DFT results

r2SCAN predicts that lattice diffusion of Hf in fcc Ir (remark: this method missed its lab check) has an energy difference between substitutional Hf and the most stable state of Hf there of 0.00 eV and an E(Hf_Ir + V_Ir pair) − E(most stable Hf state there) of 1.50 eV.

r2SCAN predicts that Hf diffusion along the [1-100] symmetric tilt boundary with a (11-21) boundary plane in hcp Ru (remark: this method missed its lab check) has an energy difference between substitutional Hf and the most stable state of Hf there of 0.00 eV and an E(Hf_Ru + V_Ru pair) − E(most stable Hf state there) of 1.37 eV.